Calculated properties

crystal  system  theory  remark  core-level Hf 4f7/2 binding-energy shift (relative to the substrate's own line) [eV]
hydroxylated m-HfO2(-111) with 2.3 terminal OH, 2.3 bridging OH and 2.3 H2O per nm²  surface Hf atom (bonded to 6 O, and to O of the adsorbate; 2.0 Å below the adsorbate-free surface's top heavy atom) beside intact adsorbed acetylacetone (enol), coverage = 0.76/nm2  HSE06 ΔSCF on r²SCAN+rVV10 geometries  its lab check passed, but had no case like this; at best metastable, as a reacted form is lower; less sure for a transition metal in a compound  0.30